DFT results

formula & system & method & remark & log10 of the equilibrium fractional coverage by the intact molecule at 250 °C, ignoring reactions \\
\hline
bare Ru(0001) & bis(hexafluoroacetylacetonato)copper adsorbed, 1.57 nm² cell, gas at 10 Pa & transition-state theory on rev-vdW-DF2//r²SCAN+rVV10 & this method missed its lab check on desorption; crowded by its periodic images; the adsorbed molecule has a nearly broken bond & 0.0 \\
amorphous SiO$_{2}$ with 4.1 OH/nm² & Mo(CO)6 adsorbed on a full inhibitor layer of octylphosphonic acid (bound by OctPO3H2 + OH* → PC8H18O3* + H2O; 4.1 per nm²), A = 1.45 nm², P = 10 Pa & transition-state theory on rev-vdW-DF2//r²SCAN+rVV10 & not checked against measurements; one patch of a glass that a learned potential made; the slab has a lower form; with estimated vibrations & -9.4 \\
H/O/TiN(111) with a full O layer on the next-layer N sites and an H:O ratio of 1:3, H sitting on O & tetrakis(dimethylamido)hafnium adsorbed on a full inhibitor layer of 3-hexyne (bound by hexyne + H* → C6H11*; 3.1 per nm²), A = 1.62 nm², P = 10 Pa & transition-state theory on r²SCAN+rVV10 & not checked against measurements; with estimated vibrations & -9.4 \\
amorphous HfO2 with 6.7 OH per nm² & tetrakis(dimethylamido)hafnium adsorbed on a full inhibitor layer of HCOOH (bound by HCOOH + OH* → CHO2* + H2O; 6.7 per nm²), less one molecule per cell,, 1.19 nm² cell, gas at 10 Pa & transition-state theory on ωB97M-V//r²SCAN+rVV10 & not checked against measurements; one patch of a glass that a learned potential made; with estimated vibrations & -7.6 \\
clean (110) surface of tungsten & bis(diethylamino)silane adsorbed on a full inhibitor layer of aniline (bound by aniline → C6H6N* + ½ H2; 2.7 per nm²), less one molecule per cell,, A = 1.48 nm², P = 10 Pa & transition-state theory on optB88-vdW//r²SCAN+rVV10 & not checked against measurements; with estimated vibrations & 0.0 \\
bare Cu(111) & tricarbonyl(1,3-cyclohexadiene)ruthenium adsorbed on a full inhibitor layer of 3-hexyne (bound by hexyne → C6H9* + ½ H2; 2.7 per nm²), less one molecule per cell,, 1.48 nm² cell, gas at 10 Pa & transition-state theory on r²SCAN+rVV10 & not checked against measurements; the inhibitors move aside, over an unknown barrier; with estimated vibrations & -6.7 \\